Simulation summary

| Crystal | Case | Theory | Remark | Result |
|---|---|---|---|---|
| non-crystalline InGaZnO$_{4}$ formed by cooling at 3 kelvin per picosecond | O atom (bonded to 1 In and 2 Ga at 1.87 to 2.23 Å), quenched structure 7, no defects | DFT-r2SCAN | such values missed their lab check; a learned potential made the glass | ¹⁷O NMR quadrupolar coupling parameter C_Q 6.28 MHz; quadrupole asymmetry parameter η 0.58 |
| In-Zn-O in the amorphous phase (In:Zn at. ratio 1:2) | O atom (bonded to 2 In and 2 Zn; 2.82 Å from the defect) at interstitial H (charge -1; as H on metal; nearest metals Zn at 1.7 Å, Zn at 1.7 Å, Zn at 1.8 Å, Zn at 2.8 Å and In at 3.2 Å) | HSE06 on r²SCAN geometries | such values missed their lab check; a learned potential made the glass; it may ionize in a larger cell; usually not the lowest form at this charge | ¹⁷O NMR quadrupolar coupling parameter C_Q 1.94 MHz |